## amorphous InGaZnO4 generated with a cooling rate of 270 K/ps, Zn atom (bonded to 4 O; to 5 O without the defect; 2.59 Å from the defect) at an O vacancy (charge 0; the missing O was bonded to 1 In, 2 Ga and 1 Zn; nearest metals In at 1.2 Å, Ga at 1.7 Å, Ga at 2.3 Å, Zn at 2.6 Å and In at 3.6 Å)
r2SCAN results
remark: such values missed their lab check; a learned potential made the glass
⁶⁷Zn quadrupolar coupling constant C_Q: 19.7 MHz
EFG asymmetry parameter η: 0.76